DFT results

Task: estimate the r2SCAN+rVV10 result for a surface Al atom (bonded to 9 Al, and to B of the adsorbate; level with the adsorbate-free surface's top heavy atom; one of 2 alike) beside the adsorbed product of the step BCl3 → BCl2* + Cl* on bare Al(111) surface (adsorbate coverage of 0.91 per nm²) (remark: the product may have lower forms).
Answer: minimum Al–Al bond length 2.80 angstrom, longest Al–Al bond length 2.94 angstrom and distance from surface Al to the bonded B atom of the adsorbate 2.23 angstrom